Simulation summary

[hybrid DFT (HSE06)] BiNbO4 (C2/c), +1% biaxial strain in the (001) plane: a-axis lattice constant = 7.217 angstrom, b-axis length = 11.36 angstrom, lattice parameter c = 5.120 angstrom, density ρ = 7.657 g/cm3, mean nearest-neighbour distance = 1.961 angstrom, shortest Bi nearest-neighbour distance = 2.387 angstrom; vs experiment: unstrained BiNbO4 (phase not stated): density 7.297 g/cm³ (from XRD lattice parameters)
[DFT (r2SCAN)] In₂SnPb (I4̄m2), +2% uniaxial deformation along [010]: a-axis lattice constant = 5.037 angstrom, lattice parameter c = 8.874 angstrom, density ρ = 8.197 g/cm3, mean nearest-neighbour distance = 3.356 angstrom, shortest In nearest-neighbour distance = 3.356 angstrom, longest In bond length in the first coordination shell = 3.615 angstrom